Calculated properties

* NaNiO2 (Pmmn), (010) surface, 11.3 Å film: r²SCAN work function Φ 4.11 eV
* trigonal NiCu2(0001) (P-3m1), 6.1 Å film: r2SCAN+rVV10 work function Φ 5.02 eV
* tetragonal GdNi4As2(100) (P4_2/mnm), 3.6 Å film: GGA-PBEsol work function Φ 4.61 eV
* tetragonal CaPdAlSi2(100) (I-4m2), 6.1 Å film: LDA work function Φ 4.36 eV
* Ni2AuGa, (100) film, about 9 Å thick (on the ordered crystal's own axes): r²SCAN work function Φ 4.36 eV
* tetragonal Ni5AsTe2 (I4/mmm), isolated sheet, 3 layers: r2SCAN+rVV10 work function Φ 4.31 eV
* hexagonal HfTe(11-20) (P-6m2), 9.2 Å film: r2SCAN+SOC work function Φ 3.66 eV
* NiSiP2 (P3m1), (11-20) surface, 3.4 Å film: LDA work function Φ 5.31 eV
* hexagonal Y3PtPd2In3(10-10) (P-62m), 19.7 Å film: GAM work function Φ 3.31 eV
* tetragonal ordered IrIn0.2Ga0.8(110) (P4/mmm), 4.2 Å film: HSE06 work function Φ 4.77 eV
* orthorhombic CaMgIn(001) (Pnma), 17.5 Å film: AM05 work function Φ 2.36 eV
* tetragonal MgLaSn(100) (P4/nmm), 18.4 Å film: optB88-vdW work function Φ 3.13 eV
* hexagonal Zr2NiAsP(11-20) (P6_3/mmc), 7.6 Å film: HSE06 work function Φ 3.91 eV
* tetragonal Ba2Cd(110) (I4/mmm), 11.9 Å film: HISS work function Φ 2.52 eV
* Hf4AuGeN2 (P-6m2), (11-20) surface, 6.4 Å film: GGA-PBEsol work function Φ 3.63 eV
* Y2PdGe (P21/m), (110) surface, 10.0 Å film: r²SCAN work function Φ 4.27 eV
* orthorhombic RuCo2Ni2Al5(010) (Amm2), 6.0 Å film: HSE06 (remark: doubtful) work function Φ 4.71 eV
* tetragonal Co3Pt4Cu(110) (P4/mmm), 5.7 Å film: HSE06 (remark: doubtful: the cells may be in different spin or electronic states, so their differences needn't come from the stated change) work function Φ 4.87 eV
* orthorhombic Sc3Se2S(001) (Immm), 11.4 Å film: r²SCAN work function Φ 3.09 eV
* Y6AlTe2 (P-62m), (10-10) surface, 7.1 Å film: GGA-PBEsol work function Φ 3.10 eV
* orthorhombic FePd3Cu(001) (Cmcm), 5.8 Å film: GAM work function Φ 4.49 eV
* tetragonal BaZn2AlSn(100) (I4mm), 4.6 Å film: r2SCAN+D3(BJ)+SOC work function Φ 3.46 eV
* YScIrZn, (110) surface slab, about 10 Å thick, with Zr for the outermost Sc: optB88-vdW work function Φ 2.88 eV
* tetragonal BaFe2Si2(101) (I4/mmm), 7.6 Å film: GGA-PBEsol work function Φ 3.20 eV
* tetragonal MgAgCu(001) (P4/nmm), 10.0 Å film: HSE06 (remark: doubtful) work function Φ 3.92 eV
* hexagonal ZrZn3(0001) (P6_3/mmc), 8.6 Å film: MS-B86bl work function Φ 3.71 eV
* orthorhombic Pt4Sn(001) (Imma), 14.7 Å film: GGA-PBEsol work function Φ 4.98 eV
* NbPt3, (100) film, about 9 Å thick, with Ni for the outermost Pt: r²SCAN work function Φ 4.48 eV
* Ca4Al2N (I41/amd), (110) surface, 5.1 Å film: r²SCAN work function Φ 2.43 eV
* rhombohedral ordered InAs0.2Sb0.8(11-20) (R-3m), 8.4 Å film: r²SCAN work function Φ 4.69 eV
* orthorhombic RuCoCu2Al5(010) (Imm2), 6.2 Å film: GGA-PBEsol work function Φ 4.26 eV
* La2AlSi (Amm2), (010) surface, 6.7 Å film: PBEsol+SOC work function Φ 3.20 eV